DFT results

aqueous [Mn(OH)4]²⁻, tetrahedral, sextet | ωB97M-V/SMD//B3LYP-D4 with no outer waters | IAO net charge q(Mn): 1.36 e | average intrinsic atomic orbital (IAO) charge per OH ligand: -0.84 e | most positive H atomic charge (IAO): 0.359 e | atomic spin population of manganese: 4.74
[Mn(HPO4)(H2O)5] in water, octahedral, sextet, ligand bound by 1 phosphoryl O, protonated at phosphoryl O; ligand, in any protonation state: phosphate | ωB97M-V/SMD//B3LYP-D4 with no outer waters | IAO net charge q(Mn): 1.45 e | IAO-derived net charge of bound HPO4: -1.68 e | average intrinsic atomic orbital (IAO) charge per coordinated water molecule: 0.05 e | most positive H atomic charge (IAO): 0.432 e | atomic spin population of manganese: 4.80